{"compound": "bare anatase TiO2(101)", "system": "C atom (in C8H24N4Ta; bonded to 3 H and N; C-N 1.47 Å; one of 6 alike) of the adsorbed product of the step Ta(NMe2)5 → Ta(NMe2)4* + NMe2*, coverage 0.86 per nm²", "method": "r2SCAN+rVV10", "remark": "the product may have lower forms", "shortest C–H bond [Å]": 1.09, "C-H bond length (max) [Å]": 1.10, "z coordinate relative to the highest non-hydrogen atom of the slab without adsorbate [Å]": 1.9}
{"compound": "zinc-blende gallium(III) phosphide", "system": "Zn–H defect pair (Zn_Ga–H_i), charge -1, spin 1/2, about Cs symmetry, nucleus: P with 4 Ga at 2.36 to 2.38 Å, 2.38 Å from the atom with the most spin", "method": "HSE", "remark": "this charge is never the stable one; the isotropic part lacks core polarization", "eigenvalue of A(³¹P) closest to zero [MHz]": 109, "intermediate-magnitude principal value of the ³¹P hyperfine tensor [MHz]": 112, "largest-magnitude eigenvalue of A(³¹P) [MHz]": 153}
{"compound": "cubic tungsten", "space_group": "Pm-3n, cubic", "system": "interstitial P diffusion, p(PH3) = p(H2) = 1 bar, assuming a dilute solution and no compound formation", "method": "r2SCAN+rVV10 + harmonic transition-state theory on rescaled r2SCAN geometries and vibrations", "remark": "not checked against measurements", "log₁₀ of the permeability Φ (atoms m⁻¹ s⁻¹) at 100 °C": -34.3, "log₁₀ of the permeability Φ (atoms m⁻¹ s⁻¹) at 400 °C": -8.7, "log₁₀ of the permeability Φ (atoms m⁻¹ s⁻¹) at 800 °C": 3.3}
{"compound": "gas-phase reaction Rh(EtCp)(CO)2 + CH3 ⟶ Rh(cyclo[C(CH2CH2)CHCHCHCH])(CO)2 + CH4, an abstraction", "method": "ωB97M-V//ωB97X-D3(BJ)", "κ_Eckart (highest TS, 100 °C)": 15, "κ_Eckart (highest TS, 200 °C)": 4.7, "κ_Eckart (highest TS, 300 °C)": 2.7, "κ_Eckart (highest TS, 400 °C)": 2.1}
{"compound": "SiI3N(CH3)2 on a C54 TiSi2(131) surface terminated by both Si and Ti atoms (indexed with a < b < c)", "method": "optB88-vdW//rev-vdW-DF2", "remark": "the same calculation in rev-vdW-DF2 missed its lab check; an adsorbed state has a lower form, perhaps behind a barrier; some starts fell apart, so it may be short-lived", "adsorption energy (negative values indicate binding) [eV]": -1.96, "formation energy against CH4(g), NH3(g), SiH4(g), HI(g) and H2(g) [eV]": -2.72}
{"compound": "Si2H6(ads) → SiH3SiH2(ads) + H(ads) on tetragonal WSi2(112) (Si termination, Si precoverage 9.6 nm⁻²)", "system": "simulation cell of 1.24 nm² in the surface plane", "method": "harmonic transition-state theory on rev-vdW-DF2", "remark": "this method missed its lab check on clean surfaces' barriers; the surface itself rearranges", "log10 of the forward rate coefficient in s⁻¹ at 200 °C": 9.3, "log10 of the forward rate coefficient in s⁻¹ at 300 °C": 9.7, "log10 of the forward rate coefficient in s⁻¹ at 400 °C": 10.0, "log10 of the reverse rate coefficient in s⁻¹ per surface site at 300 °C, for unit coverages of the reacting species": 4.1, "reactive sticking coefficient at 300 °C (log10)": -0.3}
{"compound": "amorphous InGaZnO4 with a low mass density of 5.24 g cm⁻³", "system": "O atom (bonded to 1 Ga and 3 Zn; 3.52 Å from the defect) at an O vacancy with one H 3.7 Å away (charge -1; as H on metal; the missing O was bonded to 1 In and 2 Zn; the metals nearest to the vacant site are In at 1.7 Å, Zn at 1.8 Å, Zn at 1.9 Å, Zn at 2.5 Å and Zn at 3.2 Å)", "method": "r²SCAN", "remark": "such values missed their lab check; a learned potential made the glass; metals trap two of the electrons, and in HSE06 such forms are almost never as stable as charge +1", "¹⁷O C_Q [MHz]": -3.04, "EFG asymmetry parameter η": 0.89}
{"compound": "first transition state in the aqueous cleavage of the Sn-O bond of Sn(CH3)(OH)2-OSn(OH)2CH3 (a cluster model of a tin-oxo resist) by two HF", "system": "3 further explicit waters, etchant at 1 mol/L, its parts already together, a path on which the metal first binds the new group; at this point: Sn-F forms and H transfer", "method": "B3LYP-D4/C-PCM", "Sn(central)–O(leaving) bond length [Å]": 2.132, "magnitude of the imaginary frequency ν‡ [cm⁻¹]": 41, "Sn···F distance for the bond being formed [Å]": 2.740, "entering group–reaction centre–leaving group angle [°]": 81}
{"compound": "zinc-blende InSb", "space_group": "F-43m", "system": "Br on Sb's site", "method": "HSE", "remark": "this method missed its lab check", "maximum stable charge state, q_max [e]": 2, "lowest stable charge state [e]": 0.00}
{"compound": "the reaction Al(CH3)3Cl* + NiCl* → Al(CH3)2Cl* + Ni(CH3)Cl* on Al-terminated NiAl(100)", "method": "rev-vdW-DF2", "remark": "this method puts whole depositions too far uphill; a bond is so stretched that an adsorbate may be little more than its pieces", "reaction energy with each species adsorbed separately [eV]": -0.64}
{"compound": "rock-salt phase of AlN containing 2.08 at.% Ti (cation basis) and 2.08 at.% C (anion basis)", "system": "fully relaxed Al47TiCN47 supercell, one special quasi-random structure", "method": "GGA-PBEsol", "remark": "not checked against measurements", "unit-cell edge length a [Å]": 4.055}
{"compound": "alpha-aluminum trifluoride", "space_group": "R-3c, rhombohedral", "system": "interstitial O", "method": "r2SCAN with HSE06 band edges", "remark": "a lower state may be missing; the guest may have taken a host atom's site; the host's gap may be too narrow", "(2−/−) CTL above the VBM [eV]": 6.58, "(2−/−) CTL below the CBM [eV]": 3.93}
{"compound": "organosilicate glass (SiCOH) with CH3/Si = 1/3 (Si30C10O55H30 model)", "system": "reaction Si-O + H2S → Si-SH + H-O of one molecule with one Si-O bond, transition structure for scission of a representative 1.62 Å bond in a 136° Si–O–Si bridge, target Si bound to 4 O, departing O to 2 Si", "method": "r2SCAN+rVV10", "remark": "the glass is a bond-switching model; the highest of 2 saddles", "Bader charge on the attacked Si atom [e]": 3.10, "Bader charge on the leaving O atom [e]": -1.47, "atoms-in-molecules (AIM) net charge of the molecule's sulfur [e]": -0.64, "net Bader charge on the transferring H [e]": 0.62}
{"compound": "the second transition state in the aqueous cleavage of the Si-H bond of SiH(SiH3)2-H (a cluster model of silicon) by HF", "system": "2 further explicit waters, etchant at 1 mol/L, associative path; at this point: Si-H breaks and H transfer", "method": "B3LYP-D4/C-PCM", "Si(central)–H(leaving) bond length [Å]": 1.590, "magnitude of the imaginary frequency ν‡ [cm⁻¹]": 108}
{"compound": "amorphous In-Ga oxide (In:Ga = 1:2)", "system": "Ga atom (bonded to 4 O; 3.51 Å from the defect) at an O vacancy with one H 2.3 Å away (charge -1; as H on metal; the missing O was bonded to 1 In and 3 Ga; the metals nearest to the vacant site are Ga at 1.6 Å, Ga at 1.7 Å, Ga at 2.3 Å, In at 2.7 Å and Ga at 3.3 Å)", "method": "LAK on r2SCAN geometries", "remark": "such values missed their lab check; a learned potential made the glass; metals trap two of the electrons, and in HSE06 such forms are almost never as stable as charge +1", "gallium-71 quadrupolar coupling C_Q [MHz]": 26.1}
{"compound": "SiMe3(NMe2) adsorbed on α-cristobalite SiO2(101) with 4.9 NH2 per nm²", "system": "molecular adsorption, coverage 0.61 nm⁻²", "method": "r2SCAN+rVV10", "remark": "not checked against measurements; the surface is metastable, as it has a lower form", "E_ads (negative for stable adsorption) [eV]": -0.66}
{"compound": "monoclinic zirconium oxide", "space_group": "P2_1/c, monoclinic", "system": "Ga–N defect pair (Ga_Zr–N_O), lowest-energy configuration for each charge state", "method": "DD-r2SCAN", "remark": "not checked against measurements", "minimum eigenvalue of the elastic dipole tensor P(q = +4), electron chemical potential at the VBM (positive for a defect that expands the host) [eV]": -2.2, "middle eigenvalue of the elastic dipole tensor, charge state +4, EF at the valence band maximum (positive for lattice expansion) [eV]": 14.7, "elastic dipole tensor, max. principal value (q = +4, EF at VBM, > 0 for expansion) [eV]": 17.3}
{"compound": "gas-phase reaction HfF3I + HI → HfF2I2 + HF", "method": "PW6B95-D3(BJ)//ωB97X-D3(BJ)", "remark": "the same calculation in ωB97M-V missed its lab check on transition metals' reaction enthalpies", "heat of reaction ΔH at 298 K [kJ/mol]": 36.0}
{"compound": "wurtzite zinc(II) oxide", "space_group": "P6_3mc, hexagonal", "system": "Al–Li defect pair (Al_Zn–Li_Zn), charge 0, Cs symmetry, local vibrational mode: the 6th highest of 10, in a phonon gap", "method": "r²SCAN", "modal KE fraction (O neighbour, 1.94 Å from defect Li)": 0.21, "kinetic energy distribution (KED) fraction for the Li atom in the defect": 0.21, "modal KE fraction (O neighbour, 1.76 Å from defect Al)": 0.07, "mode KE fraction on one nearby Zn": 0.07, "proportion of the vibrational mode's kinetic energy carried by an O neighbour 1.80 Å away from the Al of the defect (greater share of 2 such neighbours)": 0.06, "modal KE fraction (O neighbour, 1.79 Å from defect Al)": 0.06}
{"compound": "RuCp2 adsorbed on Al/Ru-terminated RuAl(110)", "method": "rev-vdW-DF2", "remark": "this method missed its lab check", "adsorption energy (negative values indicate binding) [eV]": -0.86, "formation energy referenced to solid Ru and gas-phase CH4 and H2 [eV]": 11.09}
{"compound": "gaseous ScCl2(NEt2)", "system": "name: dichloro(diethylamido)scandium", "method": "G0W0@ωB97X-D3(BJ)//ωB97X-D3(BJ)", "remark": "not checked against measurements", "BE of occupied level 13 (levels counted from the highest, degeneracies grouped) [eV]": 16.0, "BE of occupied level 14 (levels counted from the highest, degeneracies grouped) [eV]": 16.8, "BE of occupied level 15 (levels counted from the highest, degeneracies grouped) [eV]": 16.9, "BE of occupied level 16 (levels counted from the highest, degeneracies grouped) [eV]": 19.7, "BE of occupied level 17 (levels counted from the highest, degeneracies grouped) [eV]": 21.1, "BE of occupied level 18 (levels counted from the highest, degeneracies grouped) [eV]": 23.5}
{"compound": "wurtzite gallium(III) nitride", "system": "Mn–Si defect pair (Mn_Ga–Si_Ga), charge 0, spin 5/2, about Cs symmetry, nucleus: Mn with 4 N at 2.07 to 2.13 Å, part of the defect and with the most spin", "method": "PBEsol on HSE06 geometries", "remark": "transition-metal guests' couplings missed their lab check; the orbital term is left out, and may be large", "⁵⁵Mn isotropic hyperfine coupling constant [MHz]": -85.1, "uniaxial hyperfine parameter b of manganese-55 (defined by A∥ = a + 2b) [MHz]": -0.84}
{"compound": "alpha-aluminium oxide", "system": "substitutional Pt on the Al site, charge +2, spin 1/2, about C1 symmetry, nucleus: O with 3 Al at 1.92 to 2.11 Å and 1 Pt at 1.95 Å, 1.95 Å from the atom with the most spin", "method": "r2SCAN on HSE06 geometries", "remark": "in a test radical the isotropic part was over 25% off the all-electron value", "¹⁷O hyperfine coupling (Axx + Ayy + Azz)/3 [MHz]": -5.19, "anisotropic part b of the ¹⁷O hyperfine interaction (A∥ = a_iso + 2b) [MHz]": -8.97}
{"compound": "amorphous 1:1:2 indium-gallium-zinc oxide", "system": "Ga atom (neighbours O at 1.82, 1.85 and 1.87 Å; H at 1.65 Å; nearest metal Ga at 3.00 Å; 1.65 Å from the defect) at an O vacancy holding two H (charge +2; as one H on metal and a hydroxyl; the missing O was bonded to 1 Ga and 2 Zn; nearest metals Ga at 1.9 Å, Zn at 2.0 Å, Zn at 2.5 Å, Ga at 3.3 Å and Zn at 3.4 Å)", "method": "r²SCAN", "remark": "not checked against measurements; a learned potential made the glass; without the cell's charged background, about 0.2 eV higher per unit of positive charge; with the core hole its sign may differ", "initial-state Ga 1s core-level shift (CLS) from the mean Ga binding energy in the defect-free film [eV]": 0.53, "initial-state Ga 1s core-level binding energy shift relative to the same atom in the defect-free structure [eV]": 0.64}